Computed values

* orthorhombic BiGaSnSr2 (No. 59): r2SCAN+rVV10 heat of formation -0.7 eV/atom
* tetragonal AlLa5Ni2 (No. 140): r2SCAN meta-GGA heat of formation -0.2 eV/atom
* trigonal Pd3Sc2Zn (No. 164): r2SCAN meta-GGA heat of formation -0.8 eV/atom
* Zr3Au2Ga4 (C2/m): r2SCAN meta-GGA heat of formation -0.6 eV/atom
* hexagonal Ag2BaMg3 (No. 191): r2SCAN meta-GGA heat of formation -0.2 eV/atom
* monoclinic BrCl3V (No. 11): r2SCAN+U+rVV10 heat of formation -1.1 eV/atom
* orthorhombic Ga9Ru2Y3 (No. 71): r2SCAN meta-GGA heat of formation -0.6 eV/atom
* triclinic C26H38N4O8P2 (No. 2): r2SCAN+rVV10 heat of formation -0.4 eV/atom